Compound; Space group; Theory; Result
cadmium metavanadate; C2/m; r2SCAN; "mean phonon frequency ⟨ω⟩ for Cd atoms 121 cm⁻¹; mean phonon frequency ⟨ω⟩ for V atoms 391 cm⁻¹; mean phonon frequency ⟨ω⟩ for O atoms 436 cm⁻¹"
L12 VPd3; -; r2SCAN; "mean phonon frequency ⟨ω⟩ for V atoms 170 cm⁻¹; mean phonon frequency ⟨ω⟩ for Pd atoms 142 cm⁻¹"
Ba2Sr2Y2Cu6O13; Fmm2; r2SCAN; "mean phonon frequency ⟨ω⟩ for Ba atoms 103 cm⁻¹; mean phonon frequency ⟨ω⟩ for Sr atoms 117 cm⁻¹; mean phonon frequency ⟨ω⟩ for Y atoms 172 cm⁻¹; mean phonon frequency ⟨ω⟩ for Cu atoms 219 cm⁻¹; mean phonon frequency ⟨ω⟩ for O atoms 364 cm⁻¹"
orthorhombic aluminium molybdate; -; r2SCAN; "mean phonon frequency ⟨ω⟩ for Al atoms 396 cm⁻¹; mean phonon frequency ⟨ω⟩ for Mo atoms 313 cm⁻¹; mean phonon frequency ⟨ω⟩ for O atoms 464 cm⁻¹"
magnesium fluorotitanate; R-3; r2SCAN; "mean phonon frequency ⟨ω⟩ for Mg atoms 338 cm⁻¹; mean phonon frequency ⟨ω⟩ for Ti atoms 375 cm⁻¹; mean phonon frequency ⟨ω⟩ for F atoms 303 cm⁻¹"
I-copper(I) tetrathiomolybdate; I-42m; r2SCAN+rVV10; "mean phonon frequency ⟨ω⟩ for Cu atoms 148 cm⁻¹; mean phonon frequency ⟨ω⟩ for Mo atoms 245 cm⁻¹; mean phonon frequency ⟨ω⟩ for S atoms 270 cm⁻¹"
C4H2N3O4Rb; P21/c; r2SCAN+rVV10; "mean phonon frequency ⟨ω⟩ for Rb atoms 77 cm⁻¹; mean phonon frequency ⟨ω⟩ for C atoms 948 cm⁻¹; mean phonon frequency ⟨ω⟩ for O atoms 497 cm⁻¹; mean phonon frequency ⟨ω⟩ for N atoms 746 cm⁻¹; mean phonon frequency ⟨ω⟩ for H atoms 1637 cm⁻¹"
MoO(PO4); P4/n; r2SCAN+U+rVV10; "mean phonon frequency ⟨ω⟩ for Mo atoms 278 cm⁻¹; mean phonon frequency ⟨ω⟩ for P atoms 645 cm⁻¹; mean phonon frequency ⟨ω⟩ for O atoms 515 cm⁻¹"
Ca2MgSbO6; P21/c; r2SCAN; "phonon band center 317 cm⁻¹; equivalent Debye temperature for the first phonon frequency moment 609 K; width of the widest forbidden frequency range between phonon bands 81 cm⁻¹; zero-point energy 59.0 meV per atom; constant-volume specific heat capacity at 298 K 0.624 J/g·K"
Cs3NiF7; P4/mbm; r2SCAN+U; "mean phonon frequency ⟨ω⟩ for Cs atoms 62 cm⁻¹; mean phonon frequency ⟨ω⟩ for Ni atoms 395 cm⁻¹; mean phonon frequency ⟨ω⟩ for F atoms 284 cm⁻¹"
CaNi4B; P6/mmm; r2SCAN; "mean phonon frequency ⟨ω⟩ for Ca atoms 199 cm⁻¹; mean phonon frequency ⟨ω⟩ for Ni atoms 188 cm⁻¹; mean phonon frequency ⟨ω⟩ for B atoms 525 cm⁻¹"
MgCdSeS; R3m; r2SCAN+rVV10; "mean phonon frequency ⟨ω⟩ for Mg atoms 243 cm⁻¹; mean phonon frequency ⟨ω⟩ for Cd atoms 104 cm⁻¹; mean phonon frequency ⟨ω⟩ for Se atoms 152 cm⁻¹; mean phonon frequency ⟨ω⟩ for S atoms 230 cm⁻¹"